According to ωB97X-D3(BJ), gaseous SnO⁺ (doublet, cation of: tin monoxide) has a Hirshfeld partial charge on tin of 1.15 e, a Hirshfeld partial charge on oxygen of -0.15 e, a net Hirshfeld spin population at the Sn site of 0.05 and a net Hirshfeld spin population at the O site of 0.95.
According to ωB97X-D3(BJ), gaseous Sn(SiH3)3 (name: tris(silyl)tin) has a Hirshfeld partial charge on tin of 0.09 e, a Hirshfeld charge on each silyl ligand of -0.03 e, a net Hirshfeld spin population at the Sn site of 0.72 and a Hirshfeld spin population on each silyl ligand of 0.10.
According to ωB97X-D3(BJ), gaseous SnHBr3 (name: tribromohydridotin) has a Hirshfeld partial charge on tin of 0.45 e, a Hirshfeld partial charge on hydrogen of -0.04 e and a partial charge per Br atom (Hirshfeld) of -0.14 e.
According to ωB97X-D3(BJ), gaseous Sn(vinyl)4⁻ (doublet, anion of: tetravinyltin) (remark: the ion is at best metastable) has a Hirshfeld partial charge on tin of 0.30 e, a least positive Hirshfeld charge on one vinyl ligand of -0.36 e, a most positive Hirshfeld charge on one vinyl ligand of -0.29 e, a net Hirshfeld spin population at the Sn site of 0.46, a lowest Hirshfeld spin population on one vinyl ligand of 0.02 and a highest Hirshfeld spin population on one vinyl ligand of 0.25.
At the ωB97X-D3(BJ) level, gaseous SnCl2(OEt) (name: dichloro(ethoxo)tin) shows a Hirshfeld partial charge on tin of 0.55 e, a lowest Hirshfeld (stockholder) charge at any one chlorine centre of -0.19 e, a highest q_Hirshfeld among the Cl atoms of -0.18 e, a stockholder (Hirshfeld) charge on the EtO ligand of -0.17 e, a net Hirshfeld spin population at the Sn site of 0.56 and a lowest Hirshfeld atomic spin density among the Cl atoms of 0.13.
At the ωB97X-D3(BJ) level, gaseous Sn(SiH3)⁻ (triplet, anion of: (silyl)tin) shows a Hirshfeld partial charge on tin of -0.58 e, a silyl Hirshfeld charge of -0.42 e, a net Hirshfeld spin population at the Sn site of 1.75 and a sum of Hirshfeld atomic spin populations over the silyl ligand of 0.25.
At the ωB97X-D3(BJ) level, gaseous SnCl2(OH)2⁻ (doublet, anion of: dichlorodihydroxotin) shows a Hirshfeld partial charge on tin of 0.39 e, a partial charge per Cl atom (Hirshfeld) of -0.40 e, a Hirshfeld q(OH) per ligand of -0.30 e, a net Hirshfeld spin population at the Sn site of 0.53, a Hirshfeld spin density on each chlorine atom of 0.17 and a sum of the O and H Hirshfeld spin populations in each hydroxo ligand of 0.07.
At the ωB97X-D3(BJ) level, gaseous SnCl2(NH2)2 (name: diamidodichlorotin) shows a Hirshfeld partial charge on tin of 0.63 e, a partial charge per Cl atom (Hirshfeld) of -0.20 e and a Hirshfeld charge on each NH2 ligand of -0.11 e.